Simulation summary

We ran rVV10 on SnTiO3 in P21/m, #11 and found that its formation energy is -2.5 eV atom⁻¹.